DFT results

At the LAK on r²SCAN geometries level, an O vacancy with one H 4.1 Å away (charge 0; as H on metal; the missing O was bonded to 2 In and 1 Zn; the metals nearest to the vacant site are In at 1.8 Å, In at 1.9 Å, Zn at 2.2 Å, Zn at 2.5 Å and In at 3.5 Å) in low-density a-InGaZnO4 (ρ = 5.24 g/cm³) (remark: not checked against measurements; a learned potential made the glass; this form is never the stable one in HSE06) shows a standard deviation of the complete electron paramagnetic resonance line shape from hyperfine coupling to indium, gallium and hydrogen nuclei of 285.2 mT, an overall ESR hyperfine broadening from In, Ga and H nuclei (standard deviation σ, single dominant nucleus excluded) of 56.8 mT and a spin participation number divided by the number of atoms in the cell (N ≈ 170) of 0.053.